compound  symmetry  case  method  result
Hf₃MoAs₆  Pm  -  r2SCAN+rVV10  largest local moment 0.51 Bohr magnetons; J_s 0.00 T; abs((N_↑ − N_↓)/(N_↑ + N_↓)) at E_F 0.00 %; energy advantage of parallel spin alignment over the best alternative arrangement -13 meV per magnetic atom
NiPd₂O₃  P4₂/mmc  -  r2SCAN+U  ΔH_f -0.77 eV per atom
Na3In3Sn5  P-43m  (221) surface  r2SCAN+rVV10  surface energy σ 0.59 J/m²
ZnBe₂Te₃  Cc  -  r2SCAN+rVV10  ΔH_f -0.48 eV per atom
Cu₂FeGa₃O₇  R3m  -  r2SCAN+U+rVV10  stabilisation energy of spiral magnetic order with respect to the lowest-energy collinear order 22.9 meV per magnetic atom; magnitude of the spin-spiral wave vector q 391 ° per nm; spin-spiral period 9 Å; deviation from collinearity of the nearest mutually rotated spins in the spin spiral 60 deg
SnS₃  P2₁2₁2  -  r2SCAN+rVV10  net spin moment 0.00 μ_B/atom
Zr₂VSi  P4/n  -  DFT (r2SCAN)  largest local moment 1.93 Bohr magnetons; J_s 0.00 T; abs((N_↑ − N_↓)/(N_↑ + N_↓)) at E_F 0.00 %; energy advantage of parallel spin alignment over the best alternative arrangement -55 meV per magnetic atom
CoSb2-type RhP₂  -  -  r2SCAN+rVV10  ΔH_f -0.75 eV per atom